First-principles data

AuTlSb (Pna21, no. 33) | optB88-vdW (remark: doubtful: it includes the strain energy of another functional's geometry) | energy of formation: -0.1 eV per atom
Tl2SiSe3 (P-1) | WC (remark: doubtful: it includes the strain energy of another functional's geometry) | energy of formation: -0.4 eV per atom
CdSn5Te6 (C2/m, no. 12) | WC (remark: doubtful: it includes the strain energy of another functional's geometry) | energy of formation: -0.3 eV per atom
Ni12ZnGe3 (Im-3m, no. 229) | r2SCAN (remark: doubtful: it includes the strain energy of another functional's geometry) | energy of formation: -0.2 eV per atom
AlGeS3 (P-31m) | LDA (remark: doubtful: it includes the strain energy of another functional's geometry) | energy of formation: -0.8 eV per atom
Rb4Zn2PbSn (Amm2, no. 38) | LDA (remark: doubtful: it includes the strain energy of another functional's geometry) | energy of formation: -0.1 eV per atom
LiNaPb2Br4Cl2 (P1, no. 1) | PBEsol | energy of formation: -1.3 eV per atom
ordered Hf1.5Zr0.5Ni3 (Cm, no. 8) | r2SCAN | energy of formation: -0.4 eV per atom
alpha-Si3N4 | SCAN (remark: doubtful: it includes the strain energy of another functional's geometry) | energy of formation: -1.3 eV per atom [experimental value: formation enthalpy -850.9 kJ/mol (α)]
Sc6IrSb2 (P-62m, no. 189) | rMS-RPBEl (remark: doubtful: it includes the strain energy of another functional's geometry) | energy of formation: -0.8 eV per atom
Ca2Au4AgGa3 (P-4m2, no. 115) | PET-OMAD-S (machine-learned potential) | energy of formation: -0.5 eV per atom
Ca2SnS4 (Pbam, no. 55) | r2SCAN | energy of formation: -1.6 eV per atom
TiNb2Ru6Al3 (Immm, no. 71) | MACE-MPA-0 (machine-learned potential) | energy of formation: -0.7 eV per atom
PtAgF6 (P-31c, no. 163) | PBEsol | energy of formation: -1.3 eV per atom
NaLiPdZnO4 (P2/m) | MACE-MPA-0 (machine-learned potential) | energy of formation: -1.3 eV per atom
Sr2TiSnO6 (Fm-3m) | r2SCAN | energy of formation: -3.0 eV per atom